## α-quartz silica, Fe interstitial (Feᵢ), charge +2, spin 2, about C1 symmetry, nucleus: O with 2 Si at 1.67 Å and 1 Fe at 2.01 Å, 2.01 Å from the atom with the most spin, mean of 2 alike
DFT-HSE06 results
integrated p spin density inside the atomic PAW sphere: 0.034 electrons

## Si(100)-(2×1), with one H on each dimer atom, O atom (in C5H6F3O2; bonded to C, and to Si of the surface; accepting an H bond from O) of reacted trifluoroacetylacetone (enol) (turned into C5H6F3O2 (with H from the slab, on Si)), coverage 0.85 per nm²
HSE06 ΔSCF on r2SCAN+rVV10 geometries results
remark: its lab check passed, but had no case like this; other products may be lower
O 1s BE (vs. E_vac of the adsorbate-free surface, one-point calibration to experiment): 536.82 eV